Simulation summary

- 5-layer stack of MoS2 in AbA BcB CaC AbA CaC stacking, bottom-up stacking notation, uppercase anions: DFT (LDA) (remark: not checked against measurements) E_VBM − E_vac (top side) -5.394 eV, energy of the conduction band bottom with the top-side vacuum level set to zero -4.637 eV
- Si, substitutional Au dopant paired with a C interstitial defect, charge -2, spin 1/2, about Cs symmetry, nucleus: Si with 4 Si at 2.33 to 2.37 Å, 3.29 Å from the atom with the most spin, mean of 2 alike: r2SCAN on HSE06 geometries (remark: another electronic state than HSE06's) Voronoi atomic spin population ρ 0.027 electrons
- amorphous SiO2 with 4.1 OH per 100 Å² of surface, SiH2I2 adsorbed, surface cell area 1.45 nm², p = 10 Pa: transition-state theory on optB88-vdW//r2SCAN+rVV10 (remark: not checked against measurements; one patch of a glass that a learned potential made; the slab has a lower form) base-10 logarithm of the equilibrium fractional coverage of the intact adsorbate at 250 °C, without reactions -5.0
- RhAl [Pm-3m], Rh vacancy: PBEsol + dilute-defect thermodynamics with r2SCAN vibrations (remark: the same calculation in r2SCAN missed its lab check on diffusion in compounds) base-10 logarithm of the equilibrium number of defects per lattice site at 400 °C in the stoichiometric compound -8.4, log₁₀ of the thermal-equilibrium defect concentration per lattice site at 400 °C for an 0.2 at.% Al excess -2.4, log₁₀ of the thermal-equilibrium defect concentration per lattice site at 400 °C for an 0.2 at.% Rh excess -14.3
- bare α-Al2O3(0001), ordered monolayer of the thiol C6H6S (R-SH → RS* + H*, R = phenyl, H* on a surface anion): r2SCAN+rVV10 on rev-vdW-DF2 geometries (remark: this kind of calculation missed its lab check) optimal packing density among 2.56, 3.41 and 5.11 (lowest energy per molecule) 2.56 molecules/nm²
- D513 Ni2Al3(11-20) / 7.4 F atoms per nm² / D513 Ni2Al3(11-20) junction, sequence from the lowest layer up, close-packed atomic rows parallel to each other: DFT (r2SCAN) (remark: an idealized interface; a lower structure may exist) nearest-neighbour F–Al spacing (minimum) 1.80 Å, nearest-neighbour F–Ni spacing (minimum) 2.99 Å
- gaseous Rh(PF3)3, name: tris(trifluorophosphine)rhodium: ωB97X-D3(BJ) minimum Rh–P distance between central atom and ligand 2.170 Å, maximum Rh–P distance (central atom to ligand) 2.215 Å, min ∠P-Rh-P 98 degrees, widest angle at rhodium between two Rh–P bonds 136 degrees
- gaseous SiF3(NEt2), name: (diethylamino)trifluorosilane: ωB97M-V//ωB97X-D3(BJ) cation relaxation energy (E_relaxed − E_neutral geometry) -0.53 eV